Simulation summary

[WC] In2GaP2As (Immm), at 5 GPa: density of states within about 0.2 eV of the Fermi level = 0.506 states/eV per atom
[DFT (PBEsol)] hexagonal YSi2, +1% strain applied along the [0001] axis: density of states within about 0.2 eV of the Fermi level = 0.578 states/eV per atom, mean Fermi velocity = 7.004 10⁵ m/s, energy relative to the unstrained cell = 0.730 meV/atom, uniaxial stress, positive in tension = 1.163 GPa
[DFT-LDA] NiCo2Rh (Pmm2, #25): density of states within about 0.2 eV of the Fermi level = 1.112 states/eV per atom, mean Fermi velocity = 2.693 10⁵ m/s, spin polarisation near the Fermi level = -26.19 %, largest spin moment on one atom = 1.653 μB, magnetocrystalline anisotropy (positive for an easy axis) = -0.040 meV/atom, magnetocrystalline anisotropy per volume (positive for an easy axis) = -0.587 MJ/m³
[HSEsol] ZnNi2Ti (P4/mmm, #123): density of states within about 0.2 eV of the Fermi level = 0.525 states/eV per atom, mean Fermi velocity = 4.676 10⁵ m/s, shear modulus (Hill average) = 47.78 GPa, Young's modulus (Hill average) = 131.1 GPa, elastic constant C11 = 211.8 GPa, elastic constant C12 = 161.8 GPa